Computed values

At the HSE06 on r²SCAN geometries level, an O atom (neighbours Ga at 1.83 Å (which has 4 O), Zn at 2.02 Å (4 O), In at 2.11 Å (5 O); 2.98 Å from the defect) at interstitial H (charge -1; as H on metal; nearest metals Ga at 1.5 Å, Ga at 2.5 Å, Zn at 2.8 Å, Ga at 3.3 Å and Ga at 3.4 Å) in amorphous InGaZnO4 of low density (5.53 g/cm³) (remark: such values missed their lab check; a learned potential made the glass; usually not the lowest form at this charge; includes a lasting rearrangement of the glass) shows a ¹⁷O QCC (C_Q) of 2.95 MHz and an EFG tensor asymmetry of 0.41.